Within r2SCAN+rVV10, Rb₃Sc₃ThTe₈ [R-3m, #166] is found to have a single-axis rms displacement u_rms (Rb, 298 K) of 0.150 Å, a single-axis rms displacement u_rms (Sc, 298 K) of 0.111 Å, a single-axis rms displacement u_rms (Th, 298 K) of 0.110 Å and a single-axis rms displacement u_rms (Te, 298 K) of 0.110 Å.

Pb₂CdTeO₆ [C2/c, #15] was studied in DFT (r2SCAN), where its single-axis rms displacement u_rms (Pb, 298 K) equals 0.101 Å, its single-axis rms displacement u_rms (Cd, 298 K) equals 0.088 Å, its single-axis rms displacement u_rms (Te, 298 K) equals 0.067 Å and its single-axis rms displacement u_rms (O, 298 K) equals 0.105 Å.

Within r2SCAN+rVV10, Tl₄PbI₆ [Pbam, #55] is found to have a single-axis rms displacement u_rms (Tl, 298 K) of 0.193 Å, a single-axis rms displacement u_rms (Pb, 298 K) of 0.153 Å and a single-axis rms displacement u_rms (I, 298 K) of 0.157 Å.

YScO3 [P63cm] was studied in DFT (r2SCAN), where its single-axis rms displacement u_rms (Y, 298 K) equals 0.064 Å, its single-axis rms displacement u_rms (Sc, 298 K) equals 0.062 Å and its single-axis rms displacement u_rms (O, 298 K) equals 0.074 Å.

Within r2SCAN+rVV10, dicesium telluride (Cs₂Te) [Pnma, #62] is found to have a single-axis rms displacement u_rms (Cs, 298 K) of 0.223 Å and a single-axis rms displacement u_rms (Te, 298 K) of 0.197 Å.

Y₃InO₆ [Cmc2₁, #36] was studied in DFT (r2SCAN), where its single-axis rms displacement u_rms (Y, 298 K) equals 0.067 Å, its single-axis rms displacement u_rms (In, 298 K) equals 0.081 Å and its single-axis rms displacement u_rms (O, 298 K) equals 0.081 Å.

Ba(OH)Br·2H₂O [P4/nmm, #129] was studied in r2SCAN+rVV10, where its single-axis rms displacement u_rms (Ba, 298 K) equals 0.114 Å, its single-axis rms displacement u_rms (O, 298 K) equals 0.136 Å, its single-axis rms displacement u_rms (H, 298 K) equals 0.188 Å and its single-axis rms displacement u_rms (Br, 298 K) equals 0.128 Å.

wurtz-stannite Li₂CdGeO₄ was studied in DFT (r2SCAN), where its single-axis rms displacement u_rms (Li, 298 K) equals 0.107 Å, its single-axis rms displacement u_rms (Cd, 298 K) equals 0.100 Å, its single-axis rms displacement u_rms (Ge, 298 K) equals 0.076 Å and its single-axis rms displacement u_rms (O, 298 K) equals 0.092 Å.